When Ca6Sn2NS [Fm-3m, cubic] is calculated with r2SCAN+rVV10, the N(E_F) with SOC is 0.53 per eV per atom.
We ran r2SCAN+rVV10 on Tl3CrSn2Se6 [C2/m] and found that its N(E_F) with SOC is 0.31 per eV per atom.